- Ga5K12Ge7H41 (space group Pm, no. 6): r2SCAN volume 15.9 Å³/atom